r2SCAN+rVV10 gives Hg2CdTe2Se (Imm2) a total magnetic moment per atom of 0.0 μB per atom. r2SCAN gives Gd3Ni6In2 (Im-3m) a K0 of 94 GPa. r2SCAN+rVV10 predicts that In4GeSb2Te (I-42m) has a cell volume per atom of 33 Å3/atom. HSE06 gives Y3NTe3 (P21/c) a ΔHf of -1.7 eV per atom. r2SCAN+rVV10 predicts that the (0001) surface of SrMg2Cl6 (P-31m) (remark: perhaps lowered by a distortion) has a surface energy σ of 0.4 J/m². the study of a defect (r2SCAN, against HSE06's band edges, with one trapped carrier's self-interaction removed) predicts that Ca on In's site in bixbyite In2O3 (Ia-3) has a defect formation energy for a midgap Fermi level, minimized over the allowed atomic chemical potentials of 1.64 eV. r2SCAN+D4 predicts that GaSb24As7S48 (Cm) has a ρ of 4.26 g/cc and an E_hull (compound itself excluded from the hull) of 24 meV per atom. r2SCAN+D4 gives SiSe (Cmc21) a G-modulus of 20 GPa and a Young's modulus of 48 GPa. HSE06 gives Ge2TeS (P21/m) a theoretical E_gap of 0.9 eV. HSE06 gives CuCdGaS3 (P-4) a theoretical E_gap of 1.9 eV. r2SCAN gives the (0 1 0) facet of ZrIr7N16 (P1) a surface energy σ of 1.4 J/m². r2SCAN+U predicts that Ca2Mo3O8 (P-1) has a K0 of 125 GPa.